Simulation summary

| crystal | symmetry | system | observed | method | remark | result |
|---|---|---|---|---|---|---|
| ZnCd3Se4 | P-43m, #215 | Hg replacing Zn, 1 in every 4 substituted | - | WC | doubtful: it includes the strain energy of another functional's geometry | substitution energy 0.88 eV |
| Nb5Ge | Cmmm, #65 | neutral vacancy on the Nb sublattice (site 2 of 3), Ge-rich environment, 24 atoms per supercell | - | DFT-PBEsol | - | formation energy 2.72 eV |
| Sb2Te3 | P-3m1, #164 | sheet, 2-layer stack | - | HSE06+D3 | - | cleavage energy 0.23 J/m² |
| NaCd2InS4 | I-42m, #121 | - | - | r²SCAN+SOC | - | hole mass (harmonic mean over directions) 0.526 m_e |
| (10-10) Mg6PtAg2 surface | P-3m1, #164 | 4.1 Å thick | - | r²SCAN+SOC | doubtful | density of states within about 0.2 eV of the Fermi level 0.363 states/eV per atom |
| Hf5ZrC3N3 | P3m1 | Mo substituting for Hf (site 3 of 5), 1 in 15 | - | mBEEF | doubtful: it includes the strain energy of another functional's geometry | substitution energy 2.26 eV |
| Fe5PtPd4 | P4/mmm, #123 | - | - | DFT-r2SCAN | - | density of states within about 0.4 eV of the Fermi level 0.638 states/eV per atom; spin polarisation near the Fermi level -61.20 %; largest spin moment on one atom 3.279 μB |
| CdHg3ZnTe5 | C2, #5 | Bi replacing Hg (site 2 of 3), 1 in every 9 substituted | - | DFT-HSE06 | - | calculated widest gap near the Fermi level 0.868 eV; calculated gap between filled and empty levels 0.000 eV |
| Ni5Cu3Au | Imm2, #44 | - | - | EAM (force field) | - | bulk modulus 138 GPa |
| V12AuGa3 | Pmmm, #47 | neutral antisite Au on the Ga sublattice (site 1 of 2), cell size N_atoms = 32 | - | DFT-HSE06 | - | density of states within about 0.4 eV of the Fermi level 0.845 states/eV per atom |
| (100) Ca2Al3 surface | Fdd2, #43 | 12.7 Å thick | - | TASK | - | work function 2.76 eV |
| InSnCrF6 | P3 | - | - | vdW-DF | - | largest spin moment on one atom 2.783 μB |
| Co2Zn2Ga | P4/mbm, #127 | - | - | DFT-PBEsol | - | lattice constant a 5.882 Å; lattice constant c 3.696 Å; density 8.269 g/cm³; mean distance to the nearest neighbour 2.367 Å; shortest distance between two atoms 2.271 Å |
| La3Cu3Bi4 | I-43d, #220 | As replacing Bi, 1 in every 16 substituted | - | DD-r²SCANH+SOC | - | calculated widest gap near the Fermi level 0.428 eV; calculated gap between filled and empty levels 0.428 eV |
| TaNb5Mo6 | Immm, #71 | - | - | DFT-HSE06 | - | density of states within about 0.4 eV of the Fermi level 0.597 states/eV per atom |
| Sb6STe8 | Cm, #8 | - | - | DFT (LDA) | - | calculated smallest direct gap 0.283 eV |
| delafossite AgAlO2 | R-3m, #166 | As replacing O, 1 in every 14 substituted | - | DFT-HSE06 | - | calculated gap between filled and empty levels 0.000 eV; net spin moment of the cell 1 μB; largest spin moment on one atom 0.360 μB |
| Ca2PdO4 | Fd-3m | - | - | DFT-r2SCAN | - | volume 14.3 Å³ per atom |
| TiSn3S4Se4 | Pm, #6 | Bi replacing Sn (site 3 of 3), 1 in every 6 substituted | - | rVV10 | - | density of states within about 0.4 eV of the Fermi level 0.391 states/eV per atom |
| (001) scheelite-type CaMoO4 surface | I4_1/a, #88 | 11.3 Å thick | - | WC | doubtful: it includes the strain energy of another functional's geometry | surface energy 0.45 J/m² |
| (10-10) Pb2SnS2Se surface | P-3m1, #164 | 10.9 Å thick | - | SevenNet-l3i5 (machine-learned potential) | - | surface energy 0.25 J/m² |
| Pt3Au2Cu4 | C2/m | - | - | r²SCAN+SOC | - | density of states within about 0.4 eV of the Fermi level 0.457 states/eV per atom |
| (110) Sc2PdCu surface | P4/mmm, #123 | 4.6 Å thick | - | DFT-r2SCAN | - | surface energy 1.30 J/m² |
| (11-20) Pt2PdGe4 surface | R-3m, #166 | 9.9 Å thick | - | r²SCAN+SOC | - | work function 4.76 eV |
| Be8HfZr3 | Fmmm | - | - | DFT-HSE06 | - | volume 13.4 Å³ per atom |
| SrPb2B3P3O15 | C2, #5 | - | - | DFT-PBEsol | - | energy of mixing from PbBPO5 and SrBPO5 in the P3221 structure 0.056 meV/atom |
| Pb3SnSSe3 | Amm2, #38 | neutral vacancy on the Sn sublattice, 32-site supercell, all Δμ = 0 relative to the elemental phases | - | LAK | doubtful: it includes the strain energy of another functional's geometry | formation energy 0.84 eV |
| SnGe11 | R3, #146 | neutral antisite Ge on the Sn sublattice, cell size N_atoms = 48 | - | GFN1-xTB (tight binding) | - | density of states within about 0.4 eV of the Fermi level 0.101 states/eV per atom |
| GaGeO3 | P-31m, #162 | Sn replacing Ga, 16.7% Sn-doped | - | DFT-HSE06 | - | calculated widest gap near the Fermi level 3.041 eV; calculated gap between filled and empty levels 0.000 eV |
| In2S3 | I41md | Br substituting for S (2-fold site), 1 in 18 | undoped In2S3 (β, I41/amd): band gap = 2.1 eV (indirect) | DFT-HSE06 | - | calculated widest gap near the Fermi level 1.997 eV; calculated gap between filled and empty levels 0.000 eV |
| Mg2CdS2Se | Cmc2_1, #36 | - | - | DFT-r2SCAN | - | calculated widest gap near the Fermi level 2.950 eV; calculated gap between filled and empty levels 2.950 eV |
| Mg4ZrAg5 | P4/mmm, #123 | - | - | DFT-PBEsol | without LO-TO splitting | highest zone-center phonon 236 cm⁻¹ |